Calculated properties

Calculations on the Ptᵢ (q = 0) defect in CdPtF₆ [R3̄] (32-atom simulation cell) with GGA-PBE yield a largest atomic shift in the host crystal of 1.580 Å.
Calculations on a (0001) slab of ScZn₃ [P6₃/mmc] (d_slab = 4.3 Å) with GGA-PBEsol yield a mean nearest-neighbor separation of 2.656 Å, a vertical distance between the film's topmost and bottommost nuclei of 2.502 Å and a shortest nearest-neighbor distance of 2.620 Å.
With GGA-PBE, we obtain for Sr₂TiSnO₆ [P4/mbm] a volume of 13 Å^3/atom.
Calculations on HfBr4 [P2/c] with r²SCAN+D3(BJ) (remark: doubtful) yield an effective mass of electrons of 2.49 m_0.
Calculations on the (100) surface of YCo2Ge2 [I4/mmm] (3.9 Å film) with GGA-PBE (remark: doubtful: it includes the strain energy of another functional's geometry) yield a surface energy per unit area of 1.6 J/m2.
Calculations on a (112̄0) slab of GaAlNP [P3m1] (d_slab = 5.3 Å) with GGA-PBEsol yield a conduction band minimum below the vacuum level of 4.4 eV.
Calculations on the (100) surface of tetragonal ZrOS [P4/nmm] (10.7 Å film) with PBE0 yield a calculated smallest valence-to-conduction band gap at the same k-point of 3.111 eV.
With GGA-PBEsol, we obtain for the (010) surface of Ge2STe [Cm] (4.0 Å film) an ionization energy of 4.9 eV.